First-principles data

compound, space group, system, observed, theory, remark, result
ZnMg2CdO4, Pm, -, -, MACE-MPA-0 (machine-learned potential), -, polycrystalline shear wave velocity 2.685 km s⁻¹; Debye temperature (elastic) 379.4 K
lead zirconate titanate 50/50, Pm, "nitrogen substituting for oxygen (next to 2 Zr), 1 in 18", -, AM05, -, total spin moment per cell 1 μB; maximum site-projected spin moment 0.710 μB
spinel cobalt(II) chromite, Fd-3m, "neutral chromium-on-cobalt antisite defect, 28-atom cell, from the pure elements", -, GGA-PBEsol, -, ΔE_f -1.1 eV
brucite (MgH2O2), -, "two-dimensional structure, 3 layers", -, PBEsol+D3, doubtful, calculated band gap E_g 4.2 eV
BiSb3SeTe5, Cm, "neutral tellurium-on-antimony antisite defect (site 1 of 3), 30-atom cell, from the pure elements", -, PBE+D4, doubtful: it includes the strain energy of another functional's geometry, ΔE_f 0.9 eV
wurtzite gallium monophosphide(11-20) slab, P63mc, 11.5 Å film, GaP (F-43m): ionisation energy 5.86 eV, GGA-PBEsol, -, valence band maximum below the vacuum level 5.4 eV
HfGe, P-3m1, -, -, GGA-PBE, -, unit cell dimension a 3.527 Å; c-axis length 7.636 Å
SnO, Pmn21, "sheet, 3 layers", -, r2SCAN+rVV10, -, cleavage energy 0.4 J/m2